Computed values

non-crystalline InGaZnO4 formed by cooling at 270 kelvin per picosecond, Ga atom (bonded to 4 O; 3.24 Å from the defect) at interstitial H (charge -1; as a hydroxyl; nearest metals In at 2.7 Å, In at 2.8 Å, Ga at 3.2 Å, In at 3.5 Å and Zn at 3.5 Å) / r2SCAN (remark: not checked against measurements; a learned potential made the glass; it may ionize in a larger cell; metals trap two of the electrons, and in HSE06 such forms are almost never as stable as charge +1; without the cell's charged background, about 0.2 eV higher per unit of positive charge; with the core hole its sign may differ) / initial-state Ga 1s binding-energy shift (relative to its element's mean in the defect-free film) -0.14 eV / initial-state Ga 1s binding-energy shift (relative to the same atom without the defect) -0.11 eV